{"compound": "Nb14WFe", "space_group": "P4/mmm", "system": "neutral Fe-on-Nb antisite (site 1 of 5), 32-atom cell, from the pure elements", "method": "HSE", "remark": "doubtful: it includes the strain energy of another functional's geometry", "formation energy [eV]": 1.5}
{"compound": "InB₄Sb₅", "space_group": "Cm", "system": "neutral interstitial lithium atom, 30-atom cell, from the pure elements", "method": "r²SCAN", "formation energy [eV]": 0.5}
{"compound": "TiNbCSn", "space_group": "P-3m1", "system": "neutral Nb vacancy, 32-atom cell, from the pure elements", "method": "r²SCAN+SOC", "formation energy [eV]": 2.6}
{"compound": "SnAlTi₂", "space_group": "P4/mmm", "system": "neutral aluminum-on-tin antisite defect, 32-atom cell, from the pure elements", "method": "r²SCAN+rVV10", "formation energy [eV]": -0.3}
{"compound": "Ni₂PtRuSi₈", "space_group": "P1̄", "system": "neutral nickel vacancy defect, 36-atom cell, from the pure elements", "method": "MS1", "remark": "doubtful: it includes the strain energy of another functional's geometry", "formation energy [eV]": 2.5}
{"compound": "Cd3Hg3SeTe5", "space_group": "Pmm2", "system": "neutral Hg vacancy (site 3 of 3), 24-atom cell, from the pure elements", "method": "HSE", "remark": "doubtful: it includes the strain energy of another functional's geometry", "formation energy [eV]": 2.5}
{"compound": "Ir2InO6", "space_group": "P-31m", "system": "neutral O vacancy, 27-atom cell, from the pure elements", "method": "DFT-LDA", "remark": "doubtful: it includes the strain energy of another functional's geometry", "formation energy [eV]": 3.4}
{"compound": "Ti3W", "space_group": "Cmcm", "system": "neutral W-on-Ti antisite (14-fold site), 32-atom cell, W-rich", "method": "GGA-PBEsol", "formation energy [eV]": 0.2}
{"compound": "Zn₅NiTi₂", "space_group": "I4/mmm", "system": "neutral titanium-on-zinc antisite defect (next to 4 Ni and 8 Zn), 32-atom cell, from the pure elements", "method": "DFT-LDA", "remark": "doubtful: it includes the strain energy of another functional's geometry", "formation energy [eV]": -0.1}
{"compound": "Sr2Ir4InSb3", "space_group": "P-4m2", "system": "neutral Sb vacancy (5-fold site), 40-atom cell, from the pure elements", "method": "GGA-PBEsol", "formation energy [eV]": 3.5}
{"compound": "In₂STe₂", "space_group": "Fdd2", "system": "neutral indium vacancy defect, 30-atom cell, from the pure elements", "method": "HSE", "formation energy [eV]": 2.4}
{"compound": "Ga5As3Sb2", "space_group": "I-4m2", "system": "neutral Ga-on-As antisite (site 1 of 2), 30-atom cell, from the pure elements", "method": "TPSS", "remark": "doubtful: it includes the strain energy of another functional's geometry", "formation energy [eV]": 1.8}